| Formula | Space group | Theory | Average partial charge on cobalt by Bader partitioning [e] | Average partial charge on platinum by Bader partitioning [e] | Average partial charge on tellurium by Bader partitioning [e] |
|---|---|---|---|---|---|
| CoPt2Te6 | P-31m | r²SCAN+rVV10 | 0.15 | -0.46 | 0.13 |